Simulation summary

formula & system & functional & remark & result \\
\hline
O vacancy close to the Si(001)/SiO$_2$ interface & 1.3 Å into the amorphous SiO2 from interface 1, total charge +1, reaction: Si-H-Si → Si-Si + H on a nearby anion & HISS + transition-state theory with a kT/h prefactor & one path at one site in one model; not checked against measurements & log10 of the forward rate constant (s⁻¹) from the ZPE-corrected barrier at 125 °C -17.9; log10 of the forward rate constant (s⁻¹) from the ZPE-corrected barrier at 400 °C -5.1 \\
host O atom near the interface of a-Al$_2$O$_3$ on a-In$_3$GaZn$_2$O$_8$ & 0.1 Å into the amorphous In3GaZn2O8 from interface 1, total charge +1, reaction: O-H → H on another O, sought towards the channel's middle & HSE06 + transition-state theory with a kT/h prefactor & one path at one site in one model; not checked against measurements & log10 of the forward rate constant (s⁻¹) from the ZPE-corrected barrier at 125 °C 9.2; log10 of the forward rate constant (s⁻¹) from the ZPE-corrected barrier at 400 °C 11.0; log10(k$_{rev}$/s⁻¹) with zero-point energy correction at 125 °C 5.2; log10(k$_{rev}$/s⁻¹) with zero-point energy correction at 400 °C 8.6 \\
oxygen vacancy near the a-Al$_2$O$_3$/a-InGaZnO$_4$ interface & 5.1 Å into the amorphous Al2O3 from interface 2, total charge +2, reaction: H in the O vacancy + H on a nearby anion → the vacancy + H2 & HISS + transition-state theory with a kT/h prefactor & one path at one site in one model; not checked against measurements & log10 of the forward rate constant (s⁻¹) from the ZPE-corrected barrier at 125 °C 0.0; log10 of the forward rate constant (s⁻¹) from the ZPE-corrected barrier at 400 °C 5.5 \\
oxygen vacancy near the a-HfO$_2$/a-In$_2$O$_3$ interface & 6.5 Å into the amorphous In2O3 from interface 2, total charge 0, reaction: the O vacancy + H2 → 2 H on its cations & r2SCAN + transition-state theory with a kT/h prefactor & one path at one site in one model; not checked against measurements & log10 of the forward rate constant (s⁻¹) from the ZPE-corrected barrier at 125 °C 8.7; log10 of the forward rate constant (s⁻¹) from the ZPE-corrected barrier at 400 °C 10.7; log10(k$_{rev}$/s⁻¹) with zero-point energy correction at 125 °C 4.4; log10(k$_{rev}$/s⁻¹) with zero-point energy correction at 400 °C 8.1 \\
trivalent carbon defect bonded to three silicon atoms near the interface of SiO$_2$ on the polar faces of 4H-SiC & 0.8 Å into the 4H-SiC from interface 2, the C face, (000-1), of 4H-SiC against SiO2, total charge 0, reaction: C-H → bare C + H on a nearby anion & HISS + transition-state theory with a kT/h prefactor & one path at one site in one model; the same calculation in HSE06 missed its lab check & log10 of the forward rate constant (s⁻¹) from the ZPE-corrected barrier at 125 °C -23.4; log10 of the forward rate constant (s⁻¹) from the ZPE-corrected barrier at 400 °C -8.3; log10(k$_{rev}$/s⁻¹) with zero-point energy correction at 125 °C 7.3; log10(k$_{rev}$/s⁻¹) with zero-point energy correction at 400 °C 9.8 \\
N(Si)2(Ga) dangling-bond defect near the interfaces of Si$_3$N$_4$ with the polar faces of GaN & 1.4 Å into the amorphous Si3N4 from interface 1, the Ga face, (0001), of GaN against Si3N4, total charge 0, reaction: N• + H2 → N-H + H & HSE06 + transition-state theory with a kT/h prefactor & one path at one site in one model; the dangling bond's spin starts on another atom; not checked against measurements & log10 of the forward rate constant (s⁻¹) from the ZPE-corrected barrier at 125 °C 6.9; log10 of the forward rate constant (s⁻¹) from the ZPE-corrected barrier at 400 °C 9.6; log10(k$_{rev}$/s⁻¹) with zero-point energy correction at 125 °C 6.9; log10(k$_{rev}$/s⁻¹) with zero-point energy correction at 400 °C 9.6 \\
an N dangling bond (backed by two Si) near the interface of Si2N2O on Si(001) & 4.7 Å into the amorphous Si2N2O from interface 2, total charge 0, reaction: N-H + H′2 → N-H′ + HH′ & r2SCAN + transition-state theory with a kT/h prefactor & one path at one site in one model; not checked against measurements & log10 of the forward rate constant (s⁻¹) from the ZPE-corrected barrier at 125 °C -20.5; log10 of the forward rate constant (s⁻¹) from the ZPE-corrected barrier at 400 °C -6.6; log10(k$_{rev}$/s⁻¹) with zero-point energy correction at 125 °C -20.5; log10(k$_{rev}$/s⁻¹) with zero-point energy correction at 400 °C -6.6 \\
threefold-coordinated Si atom with one dangling bond and three O neighbours, near the interface between SiO$_2$ and Si$_{0.75}$Ge$_{0.25}$(001) strained to the Si lattice & 3.6 Å into the amorphous SiO2 from interface 2, total charge 0, reaction: Si-H → bare Si + H on a nearby anion & RPBE + transition-state theory with a kT/h prefactor & one path at one site in one model; the same calculation in HSE06 missed its lab check & log10 of the forward rate constant (s⁻¹) from the ZPE-corrected barrier at 125 °C -30.0; log10 of the forward rate constant (s⁻¹) from the ZPE-corrected barrier at 400 °C -12.2; log10(k$_{rev}$/s⁻¹) with zero-point energy correction at 125 °C -0.2; log10(k$_{rev}$/s⁻¹) with zero-point energy correction at 400 °C 5.4 \\
a regular Si-O bond near the interface of orthorhombic Hf0.5Zr0.5O2(100) on amorphous SiO2 & 0.6 Å into the amorphous SiO2 from interface 1, total charge 0, reaction: among the atoms of Si-O + HF, a step that breaks Hf-O, Hf-O, Si-O, Si-F and O-H and forms Hf-O, Hf-O, Si-F, Si-O and O-H & RPBE + transition-state theory with a kT/h prefactor & one path at one site in one model; a more direct path may be much lower; may include a change elsewhere in the stack; more than one step, with one saddle converged; not checked against measurements & log10 of the forward rate constant (s⁻¹) from the ZPE-corrected barrier at 125 °C -10.5; log10 of the forward rate constant (s⁻¹) from the ZPE-corrected barrier at 400 °C -0.7; log10(k$_{rev}$/s⁻¹) with zero-point energy correction at 125 °C 10.7; log10(k$_{rev}$/s⁻¹) with zero-point energy correction at 400 °C 11.8 \\
a Si dangling bond (backed by two Si and one O) near the interface of La-doped HfO2/SiO2 on Si(001) & 0.4 Å into the Si from interface 4, the lower (001) face of Si against SiO2, total charge 0, reaction: Si• + H2 → Si-H + H & HSE06 + transition-state theory with a kT/h prefactor & one path at one site in one model; the released atom ends up bonded, not free; this method missed its lab check & log10 of the forward rate constant (s⁻¹) from the ZPE-corrected barrier at 125 °C 1.0; log10 of the forward rate constant (s⁻¹) from the ZPE-corrected barrier at 400 °C 6.1; log10(k$_{rev}$/s⁻¹) with zero-point energy correction at 125 °C -4.2; log10(k$_{rev}$/s⁻¹) with zero-point energy correction at 400 °C 3.0 \\
Si dangling bond with mixed Ge/O/Si backbonding near the interface of a HfO$_2$/SiO$_2$ stack on Si$_{0.75}$Ge$_{0.25}$(001) pseudomorphic to Si & 0.6 Å into the Si0.75Ge0.25 from interface 1, the upper (001) face of Si0.75Ge0.25 against SiO2, total charge 0, reaction: Si• + H2 → Si-H + H & r2SCAN + transition-state theory with a kT/h prefactor & one path at one site in one model; the released atom ends up bonded, not free; the same calculation in HSE06 missed its lab check & log10 of the forward rate constant (s⁻¹) from the ZPE-corrected barrier at 125 °C 4.0; log10 of the forward rate constant (s⁻¹) from the ZPE-corrected barrier at 400 °C 7.8 \\
threefold-coordinated As with a dangling bond (bonded to one Al, one Ga and one In) near the interface of Al$_2$O$_3$ on As-terminated (001) In$_{0.5}$Ga$_{0.5}$As & 1.1 Å into the In0.5Ga0.5As from interface 1, the upper As-terminated (001) face of In0.5Ga0.5As against Al2O3, total charge +1, reaction: As-H + H in a bond of the channel → bare As + H2 & HSE06 + transition-state theory with a kT/h prefactor & one path at one site in one model; the bonds that change differ from those named; not checked against measurements & log10 of the forward rate constant (s⁻¹) from the ZPE-corrected barrier at 125 °C -3.4; log10 of the forward rate constant (s⁻¹) from the ZPE-corrected barrier at 400 °C 3.5; log10(k$_{rev}$/s⁻¹) with zero-point energy correction at 125 °C 0.1; log10(k$_{rev}$/s⁻¹) with zero-point energy correction at 400 °C 5.5 \\
normal Hf-O bond near the interface of a-HfO$_2$ on a-InGaZnO$_4$ & 1.5 Å into the amorphous HfO2 from interface 2, total charge 0, reaction: Hf-O + H2 → Hf-H + H-O & HISS + transition-state theory with a kT/h prefactor & one path at one site in one model; an end point may not be fully relaxed; not checked against measurements & log10 of the forward rate constant (s⁻¹) from the ZPE-corrected barrier at 125 °C 3.6; log10 of the forward rate constant (s⁻¹) from the ZPE-corrected barrier at 400 °C 7.6; log10(k$_{rev}$/s⁻¹) with zero-point energy correction at 125 °C 9.6; log10(k$_{rev}$/s⁻¹) with zero-point energy correction at 400 °C 11.2 \\
normal Zn-O bond near the interface of a-SiO$_2$ on a-InGaZnO$_4$ & 0.6 Å into the amorphous SiO2 from interface 1, total charge 0, reaction: Zn-O + HCl → Zn-Cl + H-O & r2SCAN+rVV10 + transition-state theory with a kT/h prefactor & one path at one site in one model; not checked against measurements & log10 of the forward rate constant (s⁻¹) from the ZPE-corrected barrier at 125 °C -19.7; log10 of the forward rate constant (s⁻¹) from the ZPE-corrected barrier at 400 °C -6.1; log10(k$_{rev}$/s⁻¹) with zero-point energy correction at 125 °C 8.6; log10(k$_{rev}$/s⁻¹) with zero-point energy correction at 400 °C 10.6 \\
a regular Zn-O bond near the interface of amorphous Al2O3 on amorphous InGaZn4O7 & 0.1 Å into the amorphous InGaZn4O7 from interface 2, total charge 0, reaction: Zn-O + H2O → Zn-OH + H-O & r2SCAN+rVV10 + transition-state theory with a kT/h prefactor & one path at one site in one model; the bonds that change differ from those named; an end point may not be fully relaxed; more than one step, with one saddle converged; not checked against measurements & log10 of the forward rate constant (s⁻¹) from the ZPE-corrected barrier at 125 °C -3.5; log10 of the forward rate constant (s⁻¹) from the ZPE-corrected barrier at 400 °C 3.5 \\
oxygen vacancy near the a-HfO$_2$/a-In$_3$GaZn$_2$O$_8$ interface & 5.1 Å into the amorphous HfO2 from interface 1, total charge +2, reaction: H in the O vacancy + H on a nearby anion → the vacancy + H2 & r2SCAN + transition-state theory with a kT/h prefactor & one path at one site in one model; the reactants have a lower arrangement; not checked against measurements & log10 of the forward rate constant (s⁻¹) from the ZPE-corrected barrier at 125 °C 8.5; log10 of the forward rate constant (s⁻¹) from the ZPE-corrected barrier at 400 °C 10.5 \\
a Ge dangling bond (backed by two Ge and one O) near the interface of GeO2 on Ge(001) & 0.9 Å into the Ge from interface 1, total charge 0, reaction: Ge-H + HF → Ge-F + H2 & RPBE + transition-state theory with a kT/h prefactor & one path at one site in one model; not checked against measurements & log10 of the forward rate constant (s⁻¹) from the ZPE-corrected barrier at 125 °C -3.1; log10 of the forward rate constant (s⁻¹) from the ZPE-corrected barrier at 400 °C 3.7; log10(k$_{rev}$/s⁻¹) with zero-point energy correction at 125 °C -5.5; log10(k$_{rev}$/s⁻¹) with zero-point energy correction at 400 °C 2.2 \\
N vacancy near the interface of Si$_3$N$_4$ on the polar faces of Al$_{0.25}$Ga$_{0.75}$N & 5.9 Å into the Al0.25Ga0.75N from interface 2, the N face, (000-1), of Al0.25Ga0.75N against Si3N4, total charge +2, reaction: H in the N vacancy → the vacancy + H on a nearby anion & HISS + transition-state theory with a kT/h prefactor & one path at one site in one model; not checked against measurements & log10 of the forward rate constant (s⁻¹) from the ZPE-corrected barrier at 125 °C -19.1; log10 of the forward rate constant (s⁻¹) from the ZPE-corrected barrier at 400 °C -5.8; log10(k$_{rev}$/s⁻¹) with zero-point energy correction at 125 °C -12.2; log10(k$_{rev}$/s⁻¹) with zero-point energy correction at 400 °C -1.7 \\
silicon dangling bond backed by two Si and one Ge near the interface of SiO$_2$ on Si$_{0.5}$Ge$_{0.5}$(001) biaxially strained to Si & 0.8 Å into the Si0.5Ge0.5 from interface 2, total charge 0, reaction: Si• + HF → Si-F + H & r2SCAN + transition-state theory with a kT/h prefactor & one path at one site in one model; the released atom ends up bonded, not free; not checked against measurements & log10 of the forward rate constant (s⁻¹) from the ZPE-corrected barrier at 125 °C -0.3; log10 of the forward rate constant (s⁻¹) from the ZPE-corrected barrier at 400 °C 5.3; log10(k$_{rev}$/s⁻¹) with zero-point energy correction at 125 °C -12.3; log10(k$_{rev}$/s⁻¹) with zero-point energy correction at 400 °C -1.8 \\
oxygen vacancy near the a-Al$_2$O$_3$/a-InGa$_3$Zn$_2$O$_8$ interface & 1.1 Å into the amorphous InGa3Zn2O8 from interface 1, total charge 0, reaction: the O vacancy + H2 → 2 H on its cations & r2SCAN + transition-state theory with a kT/h prefactor & one path at one site in one model; not checked against measurements & log10 of the forward rate constant (s⁻¹) from the ZPE-corrected barrier at 125 °C 7.2; log10 of the forward rate constant (s⁻¹) from the ZPE-corrected barrier at 400 °C 9.8; log10(k$_{rev}$/s⁻¹) with zero-point energy correction at 125 °C -3.7; log10(k$_{rev}$/s⁻¹) with zero-point energy correction at 400 °C 3.3 \\
C dangling bond (backed by three C) near the interface of SiO2 on diamond(111) & 0.7 Å into the diamond from interface 1, total charge 0, reaction: C• + H2 → C-H + H & r2SCAN + transition-state theory with a kT/h prefactor & one path at one site in one model; not checked against measurements & log10 of the forward rate constant (s⁻¹) from the ZPE-corrected barrier at 125 °C 5.8; log10 of the forward rate constant (s⁻¹) from the ZPE-corrected barrier at 400 °C 8.9; log10(k$_{rev}$/s⁻¹) with zero-point energy correction at 125 °C 7.8; log10(k$_{rev}$/s⁻¹) with zero-point energy correction at 400 °C 10.1 \\